[HSE06 on r2SCAN geometries] non-crystalline In–Ga–Zn oxide with [In]:[Ga]:[Zn] = 1:3:2, H on metal at interstitial H (charge -1) (remark: such values missed their lab check, which had only other elements; a learned potential made the glass; some sites aren't minima in HSE06; some sites include a lasting rearrangement of the glass; most sites probably have a lower form): size of the quadrupole coupling C_Q of ²H, mean over the 9 sites where it's bonded to 1 In and 1 Zn = 0.051 MHz, average of abs(C_Q) for hydrogen-2 over the 4 sites where it is bound to 2 Zn = 0.069 MHz
[r²SCAN] amorphous Ga-Zn-O with Ga:Zn = 5:1, hydroxyl's H at interstitial H (charge -1; with two electrons trapped on metals) (remark: such values missed their lab check, which had only other elements; a learned potential made the glass; some sites may ionize in a larger cell; some sites aren't minima in HSE06; most sites include a lasting rearrangement of the glass): mean abs(C_Q) for ²H over the 7 sites whose O is coordinated to 1 Ga + 1 Zn = 0.276 MHz
[r²SCAN] non-crystalline In–Ga–Zn oxide with [In]:[Ga]:[Zn] = 2:1:3, hydroxyl's H at interstitial H (charge +1) (remark: such values missed their lab check, which had only other elements; a learned potential made the glass; some sites include a lasting rearrangement of the glass): site-averaged ²H NMR quadrupolar coupling magnitude C_Q (29 sites) = 0.231 MHz, ²H nuclear quadrupole coupling constant C_Q (absolute value, minimum over 29 sites) = 0.122 MHz, largest absolute ²H quadrupole coupling constant C_Q among 29 sites = 0.308 MHz, 1σ scatter of absolute ²H C_Q values over 29 sites = 0.049 MHz, mean abs(C_Q) for ²H over the 8 sites whose O is coordinated to 2 In + 1 Zn = 0.228 MHz, ²H quadrupole coupling constant magnitude C_Q averaged over the 3 sites where the parent O is coordinated by 3 In = 0.251 MHz
[r²SCAN] amorphous In-Ga-Zn oxide (In:Ga:Zn = 2:1:2), hydroxyl's H at an O vacancy holding two H (charge +2) (remark: such values missed their lab check, which had only other elements; a learned potential made the glass; some sites aren't minima in HSE06; some sites include a lasting rearrangement of the glass): site-averaged ²H NMR quadrupolar coupling magnitude C_Q (7 sites) = 0.221 MHz, ²H nuclear quadrupole coupling constant C_Q (absolute value, minimum over 7 sites) = 0.153 MHz, largest absolute ²H quadrupole coupling constant C_Q among 7 sites = 0.274 MHz, 1σ scatter of absolute ²H C_Q values over 7 sites = 0.044 MHz
[LAK on r2SCAN geometries] amorphous In-Ga-O with In:Ga = 2:1, H on metal at an O vacancy holding two H (charge +2) (remark: such values missed their lab check, which had only other elements; a learned potential made the glass; some sites include a lasting rearrangement of the glass): site-averaged ²H NMR quadrupolar coupling magnitude C_Q (8 sites) = 0.056 MHz, ²H nuclear quadrupole coupling constant C_Q (absolute value, minimum over 8 sites) = 0.033 MHz, largest absolute ²H quadrupole coupling constant C_Q among 8 sites = 0.082 MHz, 1σ scatter of absolute ²H C_Q values over 8 sites = 0.019 MHz
[r²SCAN] amorphous In-Zn oxide (In:Zn = 5:1), H on metal at interstitial H (charge -1) (remark: such values missed their lab check, which had only other elements; a learned potential made the glass; some sites aren't minima in HSE06; some sites include a lasting rearrangement of the glass; most sites probably have a lower form): size of the quadrupole coupling C_Q of ²H, mean over the 4 sites where it's bonded to 1 In and 1 Zn = 0.052 MHz